DFT results

According to transition-state theory on optB88-vdW//r²SCAN+rVV10, the reaction CHO2* + H2 → HCOOH + H* at a full inhibitor layer of HCOOH (bound by HCOOH + OH* → CHO2* + H2O; 4.1 per nm²) on amorphous SiO2 with 4.1 OH per nm² (1.45 nm² cell, gas at 10 Pa) (remark: r2SCAN+rVV10 missed its lab check on layers' densities and losses; one patch of a glass that a learned potential made; the slab has a lower form) has a Arrhenius activation energy of the reaction from the adsorbed state (250 °C) of 1.27 eV, a log10 of the rate constant of the reaction from the adsorbed state in s⁻¹ (250 °C) of -2.8, a log10 of the reverse rate constant in s⁻¹ (250 °C) of 5.1, a Arrhenius activation energy of desorption of the gaseous product (250 °C) of 0.46 eV, a log10 of the rate constant of desorption of the gaseous product in s⁻¹ (250 °C) of 11.2 and a log10 of the reaction probability per collision (250 °C) of -15.2.